First-principles data

| crystal | symmetry | system | theory | remark | result | experimental value |
|---|---|---|---|---|---|---|
| Ti$_{5}$Rh$_{4}$Al | P4/mmm, no. 123 | - | hybrid DFT (HSE06) | - | calculated bandgap energy 0.00 eV | - |
| C4H12Cl2PtS2 | P21/c | - | HSE06+D3 | - | volume per atom 11.7 A^3/atom | - |
| Mo3SSe5 | Cm | - | MACE-MPA-0+D3(BJ) (machine-learned potential) | - | lowest ω$_{opt}$(Γ) (< 0 if imaginary) 92.56 cm^-1 | - |
| C$_{5}$H$_{8}$S$_{3}$ | C2/c, no. 15 | - | HSE06+D3 | - | average electron effective mass 2.32 m₀ | - |
| Pd$_{2}$NiSn$_{4}$ | R$\bar{3}$m, no. 166 | +4.5% uniaxial strain along [1-100] | hybrid DFT (HSE06) | - | calculated bandgap energy 0.00 eV | - |
| Fe$_{2}$Pd$_{8}$Ru | C2/m, no. 12 | - | MACE-MPA-0 (machine-learned potential) | - | compression modulus 172 GPa | - |
| Ba2IrZnO6 | Fm-3m, no. 225 | - | DFT (PBEsol) | - | lowest ω$_{opt}$(Γ) (< 0 if imaginary) 96.85 cm^-1 | - |
| Ge3ZrO8 | P-42m | - | evGW@r2SCAN | - | calculated minimum vertical band gap 4.209 eV | - |
| MnCoPd$_{2}$Ni$_{8}$ | P$\bar{1}$, no. 2 | +1.6% biaxial strain in the (001) plane | PET-OMat-S (machine-learned potential) | - | volume per atom 12.0 A^3/atom | - |
| Li4CdN2 | C2/m | -2.4% biaxial strain in the (0001) plane | hybrid DFT (HSE06) | - | E$_{onset}$ (α = 10 μm⁻¹) 2.831 eV; reflectance at 589 nm 22.20 %; RI at 589 nm 2.782; RI at 193 nm 1.670; imaginary refractive index (193 nm) 1.364 | - |
| Zr$_{2}$CoNiSi$_{2}$ | C2/m, no. 12 | -0.75% uniaxial strain along [100] | PET-OMat-S (machine-learned potential) | - | strain energy E$_{s}$ 0.691 meV per atom; uniaxial stress (+ tensile, − compressive) -1.894 GPa | - |
| HfZrSe$_{10}$ | Amm2, no. 38 | -3.6% biaxial strain in the (001) plane | PET-OMat-S+D3(BJ) (machine-learned potential) | - | volume per atom 23.8 A^3/atom | - |
| Cr$_{4}$Co$_{8}$Sn$_{3}$Si | R$\bar{3}$m, no. 166 | - | DFT (PBEsol) | - | ΔE$_{f}$ -0.05 eV per atom | - |
| V$_{5}$S$_{4}$Se$_{6}$ | P3m1, no. 156 | -1.2% uniaxial strain along [1-100] | DFT (LDA) | - | D(E) averaged from about 0.4 eV below to about 0.4 eV above E$_{F}$ 0.659 states/eV per atom | - |
| HfZrNb$_{2}$Ga$_{2}$ | P4/nmm, no. 129 | - | DFT (r2SCAN) | - | ΔE$_{f}$ -0.48 eV per atom | - |
| ZrCr2AlC2 | P63/mmc | - | DFT (PBEsol) | - | D(E) averaged from about 0.4 eV below to about 0.4 eV above E$_{F}$ 0.682 states/eV per atom; degree of spin polarisation around E$_{F}$ 27.23 %; Hill shear modulus 110.6 GPa; Young's modulus (Voigt–Reuss–Hill average) 270.6 GPa; second-order elastic constant C$_{11}$ 298.6 GPa; second-order elastic constant C$_{12}$ 72.62 GPa | - |
| Ti$_{2}$CoAl$_{2}$ | R3m, no. 160 | - | SevenNet-0 (machine-learned potential) | - | volume per atom 15.4 A^3/atom | - |
| Sn$_{2}$Sb$_{2}$Te$_{5}$ | P$\bar{3}$m1, no. 164 | - | vdW-DF2 | - | volume per atom 37.8 A^3/atom | - |
| NbAu$_{4}$ | R$\bar{3}$m, no. 166 | - | DFT (PBEsol) | - | volume per atom 17.1 A^3/atom | - |
| RbSnBi | P6$_{3}$mc, no. 186 | - | SevenNet-0 (machine-learned potential) | without LO-TO splitting | maximum zone-center phonon frequency (no LO-TO splitting) 115 cm^-1 | - |
| AlW4Mo5 | P4/mmm | - | hybrid DFT (HSE06) | doubtful: it includes the strain energy of another functional's geometry | ΔE$_{f}$ 0.00 eV per atom | - |
| kyanite (Al$_{2}$SiO$_{5}$) | - | -1.5% uniaxial strain along [010] | hybrid DFT (HSE06) | - | calculated minimum vertical band gap 7.928 eV; strain energy E$_{s}$ 2.278 meV per atom; uniaxial stress (+ tensile, − compressive) -5.137 GPa | unstrained Al2SiO5 (kyanite, P-1): band gap = 9.4 eV (300 K, normal-incidence specular reflectance) |
| Ga$_{4}$PAsBiSb | Pm, no. 6 | - | DFT (PBEsol) | - | volume per atom 25.5 A^3/atom | - |
| MgCN$_{2}$ | R$\bar{3}$m, no. 166 | -1.5% biaxial strain in the (11-20) plane | SCAN+rVV10 | doubtful | average electron effective mass 0.93 m₀ | - |